Calculated properties

| crystal | symmetry | theory | formation enthalpy [eV per atom] |
|---|---|---|---|
| HgAsO$_3$ | P$\bar{3}$1m | r²SCAN+rVV10 | -1.09 |